Relaxed structures from a DFT study of these cases:
- H2 adsorbed on a full inhibitor layer of butylphosphonic acid (bound by BuPO3H2 → PC4H10O3* + H*; 3.8 per nm²) on bare C54-TiSi2(001)
- the reaction C4H10O3P* + H2 → BuPO3H2 + H* at a full inhibitor layer of butylphosphonic acid (bound by BuPO3H2 → PC4H10O3* + H*; 3.8 per nm²) on bare C54-TiSi2(001)

They can include metastable forms and reference structures, such as a clean host or a free molecule. Learned potentials proposed many of the starting structures, and made any amorphous part.

A slab (C20H57O15P5Si64Ti32), relaxed in r2SCAN+rVV10 with the first 48 atoms held:
193
Lattice="12.5473 0 0 -1.763 12.492 0 0 0 30" pbc="T T F"
Si 4.962 0.254 6
Ti 2.242 0.781 6
Si 12.07 1.307 6
Si 9.447 1.816 6
Ti 6.727 2.342 6
Si 4.008 2.869 6
Si 1.384 3.377 6
Ti 11.212 3.904 6
Si 8.493 4.43 6
Si 5.869 4.939 6
Ti 3.15 5.465 6
Si 0.43 5.992 6
Si 10.354 6.5 6
Ti 7.634 7.027 6
Si 4.915 7.553 6
Si 2.292 8.062 6
Ti -0.428 8.588 6
Si 9.4 9.115 6
Si 6.776 9.623 6
Ti 4.057 10.15 6
Si 1.338 10.676 6
Si -1.286 11.184 6
Ti 8.542 11.711 6
Si 5.822 12.238 6
Ti 0 0 8.127
Si 9.828 0.527 8.127
Si 7.204 1.035 8.127
Ti 4.485 1.562 8.127
Si 1.765 2.088 8.127
Si 11.689 2.596 8.127
Ti 8.97 3.123 8.127
Si 6.25 3.65 8.127
Si 3.627 4.158 8.127
Ti 0.907 4.684 8.127
Si 10.735 5.211 8.127
Si 8.112 5.719 8.127
Ti 5.392 6.246 8.127
Si 2.673 6.773 8.127
Si 0.049 7.281 8.127
Ti 9.877 7.808 8.127
Si 7.158 8.334 8.127
Si 4.534 8.842 8.127
Ti 1.814 9.369 8.127
Si -0.905 9.896 8.127
Si 9.019 10.404 8.127
Ti 6.299 10.93 8.127
Si 3.58 11.457 8.127
Si 0.956 11.965 8.127
Si 8.182 2.027 10.206
Si 5.241 2.708 10.234
Si 0.004 3.637 10.219
Si 8.932 6.781 10.246
Si 2.74 10.399 10.244
Si 3.568 0.536 10.323
Si 0.932 0.992 10.265
Ti 10.788 1.537 10.328
Ti 2.667 3.117 10.25
Si 9.899 4.178 10.264
Si 4.471 5.219 10.263
Si 1.843 5.694 10.305
Ti -0.866 6.244 10.27
Si 6.301 7.298 10.264
Ti 3.602 7.804 10.287
Si 0.905 8.284 10.276
Si 10.807 8.838 10.251
Ti 8.084 9.381 10.303
Si 5.335 9.915 10.287
Si 9.876 11.425 10.266
Si 7.26 11.911 10.276
Ti 6.273 0.009 10.354
Ti 7.196 4.631 10.385
Ti 0.036 10.928 10.421
Si 6.672 2.259 12.011
H 3.901 12.356 12.098
Ti 0.4 2.338 12.316
Si 10.347 3.006 12.332
Si -0.313 4.819 12.287
Si 6.765 6.153 12.327
Si 4.107 6.431 12.299
Si 8.66 8.009 12.295
Si 11.221 0.118 12.43
Ti 8.695 0.789 12.424
Si 2.953 1.773 12.354
Si 2.171 4.36 12.401
Ti 9.579 5.584 12.432
Si 11.216 7.57 12.398
Si 3.202 9.173 12.403
Si 0.632 9.411 12.362
Ti 5.762 8.56 12.54
Ti 10.352 10.075 12.464
Si 7.691 10.718 12.536
Si 5.259 11.237 12.454
Ti 2.254 11.608 12.475
Ti 4.789 3.963 12.571
Ti 1.413 6.958 12.553
Si -0.544 12.386 12.599
H 4.076 2.153 13.345
Si 8.239 3.677 13.258
H 10.738 6.569 13.635
H 4.063 8.65 13.627
H 5.577 12.361 13.602
H 10.175 0.691 13.658
H 9.083 4.984 14.032
O 2.455 11.927 14.337
O 7.736 10.58 14.357
O -0.351 11.978 14.362
O 5.151 4.108 14.536
O 1.55 6.954 14.528
O 6.355 8.467 14.472
O 10.571 10.043 14.501
O 7.598 3.573 14.823
H -0.132 1.562 14.997
H 3.828 5.367 15.243
P 7.254 9.408 15.241
H 9.36 9.002 15.331
P -1.289 11.166 15.282
O 5.87 1.833 15.44
P 6.155 3.292 15.39
H 11.62 3.932 15.512
H 9.106 12.095 15.456
H 10.108 1.926 15.816
P 2.313 6.921 15.832
O 8.548 8.69 15.793
H 3.414 1.482 15.935
P 2.544 11.793 15.856
H 6.062 0.426 15.972
C 12.137 1.255 16.017
O 3.239 5.666 15.969
C 10.031 12.256 16.014
O 3.218 8.162 16.058
H 2.763 9.076 16.12
H 5.393 10.322 16.29
O 4.036 11.986 16.287
O 2.059 10.436 16.352
H 0.54 10.452 16.372
C 10.961 2.106 16.482
C 11.3 3.589 16.502
O -0.477 10.572 16.466
C 3.356 0.627 16.614
H 0.466 1.457 16.641
H 2.316 0.309 16.653
H 7.465 5.683 16.683
C 6.355 9.967 16.662
H 10.441 4.196 16.792
H 5.763 6.08 16.835
H 0.326 7.46 16.911
H 7.121 11.955 16.935
C 6.183 3.972 17.047
H 9.857 11.9 17.033
H -0.433 3.787 17.206
C 6.554 5.44 17.24
H 0.754 5.778 17.171
C 1.153 6.797 17.185
H 6.155 9.059 17.239
H 10.65 1.777 17.481
H 5.19 3.776 17.467
C 7.019 11.035 17.522
H 6.882 3.331 17.598
H 8.032 10.72 17.799
H 2.94 2.962 17.931
C 3.839 1.01 18.012
H 4.88 1.343 17.957
H 3.723 6.425 18.374
H 7.697 7.665 18.461
H 2.024 8.222 18.545
H 5.186 11.551 18.506
C 2.984 2.113 18.626
C 1.71 7.173 18.561
H 3.829 0.131 18.667
H 1.953 1.756 18.733
C 6.757 5.727 18.728
C 6.219 11.328 18.787
H 5.974 7.736 18.853
H 8.56 0.913 18.985
H 2.577 5.247 18.972
C 2.865 6.302 19.042
H 7.639 5.175 19.072
C 6.906 7.203 19.057
H 5.907 5.316 19.285
H 0.887 7.109 19.281
H 6.19 10.425 19.407
C 6.805 12.487 19.58
H 4.521 2.989 19.879
H 7.842 12.288 19.865
C 3.515 2.572 19.978
H 7.144 7.356 20.112
H 2.88 3.338 20.426
H 8.003 0.186 20.494
C 3.277 6.638 20.468
H 3.597 7.68 20.547
H 3.573 1.735 20.678
H 4.105 6.011 20.804
H 2.446 6.494 21.163
